Calculated properties

Compound  System  Theory  Remark  Transition level above valence band of InAs (-2/-3) [eV]
an As vacancy near the interface of Al2O3 on In-terminated InAs(001)  2.0 Å into the InAs from interface 1, the upper cation-terminated (001) face of InAs against Al2O3, at a site bonded to 4 In  TASK  one site in one model; one charge is only metastable; includes a wider rearrangement of the stack; not converged with the cell's size; the same calculation in HSE06 missed its lab check  1.14